We ran GGA-PBEsol on CaMn3O12V4 [Im-3] and found that its current weighted mean free path at 300 K is 4.1 nm and its currents spin polarisation towards the majority is 18 %.
When positive charge carriers (holes) in HfO8Ti3 [P-1] is calculated with HSE06 + SOC, the Seebeck coefficient at 900 K (doping 1e+18 per cm³) is 797 μV/K, the Seebeck coefficient at 900 K (doping 1e+19 per cm³) is 598 μV/K, the Seebeck coefficient at 900 K (doping 1e+20 per cm³) is 400 μV/K and the Seebeck coefficient at 900 K (doping 1e+21 per cm³) is 206 μV/K.
We ran r²SCAN on MgO3Se [Pnma] (T = 300 K) and found that its frequency below which heat is carried (50%) is 81 cm-1 and its frequency below which heat is carried (90%) is 229 cm-1.
When ZnSnSb2 [I-42d] (at 300 K) is calculated with r2SCAN+rVV10, the frequency below which heat is carried (50%) is 34 cm-1 and the frequency below which heat is carried (90%) is 74 cm-1.
When the Nb 3d XPS peak of cubic perovskite BaNbO3 [Pm-3m] (reference: niobium, in space group 229) is calculated with r²SCAN, the binding energy from the Fermi level is 204.73 eV, the binding energy shift is 2.43 eV, the initial state part of the shift is 2.94 eV and the screening part of the shift is -0.52 eV.
When La3O6V [Cmc21] (T = 300 K) is calculated with r2SCAN+U, the frequency below which heat is carried (50%) is 46 cm-1 and the frequency below which heat is carried (90%) is 147 cm-1.
We ran r2SCAN+rVV10 and r2SCAN on MgCd2Se2S [Cmc21] and found that its electron Frohlich coupling is 0.617, its electron polaron binding is 20 meV, its electron polaron mass is 0.19 m_e, its hole Frohlich coupling is 1.48, its hole polaron binding is 47 meV and its mean longitudinal polar phonon is 31 meV.
When positive charge carriers (holes) in S4Y2Zn [Pnma] is calculated with HSE06 + SOC, the highest power factor over relaxation time (300 K) is 6.6 ×10¹⁰ W/(m K² s), the highest power factor over relaxation time (600 K) is 17 ×10¹⁰ W/(m K² s) and the highest power factor over relaxation time (900 K) is 24 ×10¹⁰ W/(m K² s).
When Ba2Mg2B2TeO10 [Cmce] is calculated with r²SCAN, the highest phonon frequency is 1421 cm-1, the highest longitudinal phonon frequency at gamma is 1405 cm-1, the mean phonon frequency is 446 cm-1, the Debye temperature of the mean phonon frequency is 855 K, the widest phonon gap is 230 cm-1 and the zero point energy is 82.9 meV/atom.
We ran r2SCAN + SOC on La3NS3 [Pnma] and found that its undoped Seebeck coefficient with scattering by density of states (900 K) is -918 μV/K.
When Sb2SeTe2 [R3m] is calculated with HSE06 + SOC, the undoped conductivity over relaxation time (300 K) is 0.0035 ×10¹⁸ per Ω m s, the undoped conductivity over relaxation time (600 K) is 0.19 ×10¹⁸ per Ω m s and the undoped conductivity over relaxation time (900 K) is 1.1 ×10¹⁸ per Ω m s.
When n-type carriers in HfO3Sr [P4/mbm] is calculated with HSE06 + SOC, the Seebeck coefficient at 600 K (doping 1e+18 per cm³) is -546 μV/K, the Seebeck coefficient at 600 K (doping 1e+19 per cm³) is -351 μV/K, the Seebeck coefficient at 600 K (doping 1e+20 per cm³) is -180 μV/K and the Seebeck coefficient at 600 K (doping 1e+21 per cm³) is -62 μV/K.